First-principles data

## monazite-type LaAsO4 (space group P21/c), neutral As vacancy, 24-atom cell
TASK results
total spin magnetic moment of the cell: 1 μB
maximum site-projected spin moment: 0.375 μB

## ZrSiO4 (space group I41/amd), Ag substituting for Zr, 1 in 6
r²SCAN results
remark: doubtful: the moment doesn't fit the electron count, so bands are partly filled on this k-mesh
total spin magnetic moment of the cell: 1.126 μB
maximum site-projected spin moment: 0.140 μB

## CaBi2HfO6 (space group R3), Ge substituting for Bi (site 2 of 2), 1 in 6
GGA-PBEsol results
total spin magnetic moment of the cell: 1 μB
maximum site-projected spin moment: 0.159 μB

## rubidium gallium fluoride RbGaF₃ (space group P1), neutral interstitial Cu atom (Cuᵢ), supercell of 30 atoms
GGA-PBEsol results
total spin magnetic moment of the cell: 1 μB
maximum site-projected spin moment: 0.148 μB